First-principles data

According to r2SCAN (VASP), substitutional Hf on the Si site at the (111) intrinsic stacking fault in silicon carbide (SiC) (space group F-43m) (defect charge 0, its bulk site taken as zero) (remark: not checked against measurements) has a segregation energy in a hexagonally stacked layer 0.3 Å from the fault centre towards the cation face of -0.205 eV, a site energy at 2.2 Å from the fault center toward the anion face (hexagonal stacking) of -0.002 eV, a site energy ΔE in a cubic stacking environment, 2.8 Å from the centre of the planar defect towards the cation-terminated face of -0.213 eV, a relative energy of the site in a cubic-stacked layer 4.7 Å from the fault centre towards the anion-terminated face of 0.002 eV and a relative energy of the site in a cubic-stacked layer 12.3 Å from the fault centre towards the anion-terminated face of 0.000 eV. According to HSE06 on r2SCAN geometries (VASP), tellurium on an arsenic site at a coherent twin boundary (CTB) on (111) in gallium(III) arsenide (GaAs) (space group F-43m) (rotation twin, charge state +1, relative to the same bulk site on the lower-energy side of the polar boundary) (remark: not checked against measurements; uncertain by about 0.005 eV from the potential step across the fault) has a segregation energy in a hexagonally stacked layer 1.2 Å from the fault centre towards the cation face of -0.030 eV and a relative energy of the site in a cubic-stacked layer 2.1 Å from the fault centre towards the anion-terminated face of -0.012 eV.